According to GGA-PBE, hexagonal P6Ta5 in P63/mcm (remark: doubtful: it includes the strain energy of another functional's geometry) has a formation energy of -0.61 eV atom⁻¹.
According to GGA-PBEsol, C14 Laves phase Fe2Nb (remark: doubtful) has a cell volume per atom of 12.4 Å3/atom.